DFT results

Q: What does HSE06 give for Ni$_{5}$Cu$_{4}$ (001) (#139) (7.0 Å film)?
A: The calculated bandgap is 0.00 eV.

Task: estimate the TASK result for ordered Sn$_{0.25}$Ge$_{0.75}$Se$_{0.75}$Te$_{0.25}$ (010) (#8) (10.1 Å film).
Answer: calculated bandgap 1.24 eV

Q: What does PBEsol give for PbCd$_{4}$Te$_{5}$ (#44)?
A: The calculated bandgap is 1.23 eV.

Q: What does HSE06 give for Ca$_{3}$LaRh$_{4}$Sn$_{8}$ (#8)?
A: The calculated bandgap is 0.00 eV.

Q: What does HSE06 give for the (110) surface of HfTe4 (P4/mcc) (9.2 Å film)?
A: The calculated bandgap is 0.70 eV.

Q: What does HSE06 give for the (100) surface of SrZn2InGa (I4mm) (8.8 Å film)?
A: The calculated bandgap is 0.00 eV.

Q: What does r2SCAN+rVV10 give for the (010) surface of Ni3AgSn2Bi (Cm) (10.4 Å film)?
A: The calculated bandgap is 0.00 eV.

Q: What does WC give for the (100) surface of LaRhGa (P4/nmm) (8.6 Å film)?
A: The calculated bandgap is 0.00 eV.

Task: estimate the BEEF-vdW result for TiCo$_{6}$Sn$_{6}$ (10$\bar{1}$1) (#191) (12.0 Å film) (remark: doubtful).
Answer: calculated bandgap 0.00 eV

Q: What does r2SCAN+rVV10 give for CrRu$_{2}$ (100) (#62) (5.1 Å film)?
A: The calculated bandgap is 0.00 eV.

Task: estimate the TM result for angelellite (Fe$_{4}$As$_{2}$O$_{11}$) (remark: not the ground state).
Answer: calculated bandgap 0.17 eV

Q: What does B3LYP give for ordered AgZn$_{2}$Al$_{0.5}$Ga$_{0.5}$O$_{4}$ (#38)?
A: The calculated bandgap is 2.13 eV.

Q: What does HISS give for ScBi$_{2}$S$_{4}$Cl (010) (#12) (3.9 Å film)?
A: The calculated bandgap is 3.63 eV.

Task: estimate the HISS result for BaCaCdAs$_{2}$ (#36).
Answer: calculated bandgap 1.59 eV

Q: What does TASK give for LiTaO$_{2}$ (#194)?
A: The calculated bandgap is 2.26 eV.

Task: estimate the r2SCAN+D3(BJ)-ATM result for RuAgO$_{4}$ (010) (#2) (4.8 Å film).
Answer: calculated bandgap 0.00 eV

Q: What does LDA give for the (001) surface of LaNiGe2 (Pnma) (5.2 Å film)?
A: The calculated bandgap is 0.00 eV.

In experiments on bulk Bi2Se3 (tetradymite, R-3m), the band gap is 0.27 eV (298 K).
Q: What does HSEsol give for dibismuth triselenide (100) (#11) (21.7 Å film)?
A: The calculated bandgap is 1.51 eV.

Q: What does PBEsol give for BaIr (11$\bar{2}$0) (#194) (7.9 Å film)?
A: The calculated bandgap is 0.00 eV.

Task: estimate the HSE06 result for HgSnSe (11$\bar{2}$0) (#156) (8.3 Å film).
Answer: calculated bandgap 1.69 eV

Q: What does BEEF-vdW give for TaRuCo (10$\bar{1}$0) (#194) (14.6 Å film)?
A: The calculated bandgap is 0.00 eV.

Q: What does HSE12s give for SrGeTeO$_{6}$ (#149)?
A: The calculated bandgap is 5.61 eV.

Q: What does HSEsol give for Hf$_{2}$Rh$_{2}$In (100) (#127) (11.3 Å film)?
A: The calculated bandgap is 0.00 eV.

When LiTaO3 (R3c) is measured, the band gap is 4.7 eV.
Q: What does r2SCAN50 give for ferroelectric LiTaO3 (R3c)?
A: The calculated bandgap is 8.82 eV.